formula; space group; theory; result
YRh3Ge2; P6/mmm, No. 191; r2SCAN meta-GGA; bulk modulus 174 GPa
Ca6Si5N2; Pmmn, No. 59; r2SCAN meta-GGA; "unscreened plasma energy of free electrons 2.01 eV; least unscreened plasma energy over polarisations 0.45 eV; lowest plasmon 12.27 eV; sunlight absorbed by an opaque piece 66 %; daylight through a 10 nm film 41 %; width of hyperbolic range 0.53 eV"